Calculated properties

When an O atom (bonded to 2 Ga and 1 Zn; 2.72 Å from the defect) at interstitial H (charge -1; as a hydroxyl; nearest metals Ga at 2.4 Å, Ga at 2.5 Å, Ga at 2.6 Å, Ga at 3.1 Å and Ga at 3.2 Å) in gallium zinc oxide (amorphous, 5 Ga per 1 Zn) is calculated with r2SCAN meta-GGA (remark: not checked against measurements; a learned potential made the glass; metals trap two of the electrons; includes a lasting rearrangement of the glass; without the cell's charged background, about 0.2 eV higher per unit of positive charge; with the core hole its sign may differ), the initial-state ΔBE(O 1s) vs. the O mean in the defect-free film is 0.00 eV and the initial-state O 1s core-level binding energy shift relative to the same atom in the defect-free structure is 0.21 eV. We ran PBEsol on HSE06 geometries on substitutional Ag on the Zn site neighboring an O-site vacancy (AgZn–VO) in wurtzite zinc oxide (P63mc) (charge 0, spin 1/2, about Cs symmetry, nucleus: Ag with 3 O at 2.33 to 2.34 Å, part of the defect and with the most spin) (remark: this charge is never the stable one) and found that its spin density integrated over the atom's Voronoi cell is 0.154 electrons. We ran PBEsol + Landauer transport on the C54 TiSi2 (131) twin boundary with Al substituting for Ti (1.37 solute atoms nm⁻², cell setting with a shortest and c longest) (remark: the same calculation in r2SCAN missed its lab check on pure metals' clean boundaries; may not be converged) and found that its solute-induced increase in specific grain boundary resistance is -0.15 fΩ m², its area-normalized resistance is 1.77 fΩ m², its mean electron reflectivity is 52.4 % and its G/A (Landauer) is 0.2967 ×10¹⁵ S/m². When plasma-free ALD of Co from Co(C5H4Et)2 and N2O on Co(0001) (doses: 10 Pa for 2 s then 100 Pa for 10 s, with 5 s purges) is calculated with a mean-field microkinetic model on RPBE//rev-vdW-DF2 (worse than guessing on published processes) (remark: this model missed its lab check; the model has no sink for the precursor's carbon, so any that stays limits growth; saturation is unsure, as dense layers rebuild the surface; no growth of Co; that may be false, as this functional puts deposition too far uphill), the net Co deposition per ALD cycle at 100 °C is 0.00 atoms/nm², the net Co deposition per ALD cycle at 200 °C is 0.00 atoms/nm², the net Co deposition per ALD cycle at 300 °C is 0.00 atoms/nm² and the net Co deposition per ALD cycle at 400 °C is 0.00 atoms/nm². When an ordered monolayer of the carboxylic acid C7HF5O2 (R-COOH → RCOO* + H*, R = pentafluorophenyl, H* on a surface anion) on adsorbate-free AlN(10-10) is calculated with optB88-vdW on rev-vdW-DF2 geometries (remark: this kind of calculation missed its lab check), the SAM packing density with the lowest energy per adsorbate (2.59 vs 3.24 vs 4.32) is 3.24 molecules/nm². When the ligand-exchange pathway from ScHCl2 + BH3 to ScH2Cl + BH2Cl in the gas phase is calculated with ωB97X-D3(BJ), the length of the first reactant's scandium–chlorine bond undergoing reaction is 2.28 Å, the Sc-Cl Mayer BO (reacting bond, reactant 1) is 1.05, the Hirshfeld atomic charge on scandium in reactant 1 is 0.71 e, the second reactant's reacting B–H bond length is 1.20 Å, the Mayer bond order in reactant 2 of the B–H bond involved in the reaction is 0.98 and the q_Hirshfeld(B) in reactant 2 is 0.18 e. When Si on Hf's site next to W on Hf's site in monoclinic HfO2 (P21/c) (net spin 1 μB at charge +3 and 0 μB at charge +2) is calculated with DD-r²SCAN (remark: the same atoms are lower as another defect; the host also self-traps holes; such values missed their lab check), the vertical valence-band-to-defect transition energy, initial charge +3 is 2.17 eV. We ran r2SCAN meta-GGA on diffusion of W along the (10-11)[1-210] symmetric tilt GB in hcp Ru (remark: this method missed its lab check) and found that its Q along [1-210] (formation + migration) is 4.00 eV, its Q along [10-1-2] (formation + migration) is 4.59 eV, its change in diffusion activation energy from bulk to boundary (direction of lowest activation energy) is -1.27 eV and its Qgb,min − Q_bulk + E_seg is -1.48 eV. When substitutional Fe on the Al site (FeAl) in PtAl2 (platinum dialuminide) (Fm-3m) (Δμi ≤ 0 and vacancy E_f ≥ 0 as the only bounds on the rich limits, no limits from other compounds) is calculated with RPBE on r²SCAN geometries (remark: not checked against measurements), the dissolution energy of Fe from bulk Fe (Pt-rich) is 0.31 eV and the dissolution energy of Fe from bulk Fe (Al-rich) is 1.63 eV. When Ga-site-doped GaAs (F-43m) with 3.4×10²⁰ Ca atoms per cm³ (1.56% of that sublattice) (periodically repeated neutral dopants, lattice constants fixed at the undoped r2SCAN values, no SOC) is calculated with r2SCAN meta-GGA (remark: not checked against measurements), the theoretical EC − EV of the undoped host is 0.925 eV. We ran ωB97M-V/SMD//B3LYP-D4 with 12 explicit outer waters plus a DLPNO-CCSD(T) correction found without them on the reaction [RhCl(H2O)5]²⁺ ⇌ [RhCl(OH)(H2O)4]⁺ + H⁺ in aqueous solution (remark: the same calculation in ωB97M-V/SMD missed its lab check; the method's mean absolute error on like measurements is 1.9 log units) and found that its pKa value at 25 °C is 0.6. We ran rev-vdW-DF2 on interstitial F in the subsurface of Al/Ru-terminated RuAl(110) (weakest-bound F at 5.3 atoms/nm² (4/cell), most stable site at 2.15–4.3 Å depth, others still adsorbed) (remark: metastable, as a structure with a displaced host atom lies over 1 eV lower) and found that its maximal host-lattice displacement u_max produced jointly by all F atoms in the cell is 0.81 Å and its energy cost of the host-lattice distortion caused by all F atoms in the cell together is 2.24 eV.